DFT results

Li4AgCl5 (R3m), +2% uniaxial strain along [1-100], other dimensions held
functional: GW (G0W0@PBEsol)
computed bandgap: 4.9 eV

LiHfIrSi (F-43m)
functional: hybrid DFT (HSE06)
computed bandgap: 2.5 eV